1. Li3In2Bi2 [C2/m]: vdW-DF ΔH$_{f}$ -0.2 eV atom⁻¹
2. tetragonal In$_{2}$SbF [P4/nmm, #129]: PBEsol ΔH$_{f}$ -0.8 eV atom⁻¹
3. cubic Fe$_{3}$Sn [Fm$\bar{3}$m, #225]: LDA (remark: doubtful: it includes the strain energy of another functional's geometry) ΔH$_{f}$ 0.1 eV atom⁻¹
4. orthorhombic Ti$_{2}$TaHfSi$_{4}$ [Pmmm, #47]: PBEsol ΔH$_{f}$ -0.5 eV atom⁻¹